Simulation summary

CuS2 (space group Pnnm) by HSE06 hybrid DFT (remark: not checked against measurements) → ballistic conductance per area (across the (111) plane) 0.620 ×10¹⁵ S/m², ballistic conductance per area (mean over all planes) 0.615 ×10¹⁵ S/m²
net deposition reaction Mo(C6H6)2 (g) + 4 SiHCl3 (g) -> MoSi2 (s) + 2 C6H6 (g) + 2 SiCl4 (g) + 4 HCl (g) by RPBE//rev-vdW-DF2 (remark: this method missed its lab check, putting depositions too far uphill) → electronic reaction energy -0.19 eV, reaction free energy with each gas at 1 bar (200 °C) -1.99 eV, reaction free energy with each gas at 1 bar (300 °C) -2.35 eV, reaction free energy with each gas at 1 bar (400 °C) -2.71 eV
β-Si3N4, Si-site Au (AuSi), total spin moment of 0 μB in the -1 charge state and 1 μB in the -2 charge state, with a metastable structure in the -2 charge state by DD-r²SCAN (remark: the spin is unsure; a lower electronic state was found; such values missed their lab check) → vertical emission energy if radiative (electron capture at charge -1) 3.46 eV, vertical photoionization energy (electron release from charge -2) 5.11 eV, vertical emission energy if radiative (hole capture at charge -2) 1.84 eV, vertical photoionization energy (hole release from charge -1) 3.49 eV
sapphire (Al2O3), C–H defect pair (C_{O}–H_{i}), charge +3, atom: O with 1 C at 1.47 Å and 3 Al at 1.85 to 2.23 Å, 1.5 Å from the defect by PBEsol ΔSCF on r²SCAN geometries (remark: such values missed their lab check) → core-level O 1s binding-energy shift (relative to the perfect crystal) 3.09 eV
monoclinic InGaZnO4 (space group P2/m, monoclinic), Zn-on-Ga antisite (ZnGa), Ga and Zn ordered in rows, charge +1, spin 1, about Cs symmetry, nucleus: Zn with 5 O at 1.93 to 2.18 Å, part of the defect, 2.07 Å from the atom with the most spin by HSE06 hybrid DFT → net spin on the atom (in its Voronoi cell) -0.003 electrons, net s spin on the atom (in its PAW sphere) -0.007 electrons, net p spin on the atom (in its PAW sphere) -0.009 electrons, net d spin on the atom (in its PAW sphere) 0.014 electrons
gas-phase dissociation Ti(OMe)⁺ → Ti + OCH3⁺ (rearranged) by ωB97M-V//ωB97X-D3(BJ) (remark: not checked against measurements; a ground state's spin is unsure) → dissociation energy at 0 K 4.93 eV
cubic Ta (space group Im-3m, cubic), free-standing 0.7 nm thick (110) film, 3-atomic-layer slab, ordered O adsorption on the top side at a coverage of 6.5 × 10¹⁴ atoms/cm², conduction along [1-1-1] at 300 K by PBEsol on rescaled r²SCAN geometries (remark: not checked against measurements) → ballistic conductance per width 8.39 G₀/nm, ballistic conductance per cross-sectional area 0.934 ×10¹⁵ S/m², ratio to the bulk's ballistic conductance per area 0.519, ratio to the bulk's conductivity (at the same constant relaxation time) 0.280, ratio to the clean film's ballistic conductance (along the same crystal direction) 0.641
gas-phase ion-pair formation e⁻ + FeMe → Fe⁺ + CH3⁻ + e⁻ by CCSD(T)//ωB97X-D3(BJ) (remark: not checked against measurements; spin-contaminated; a ground state's spin is unsure) → thermochemical threshold energy at 0 K 9.52 eV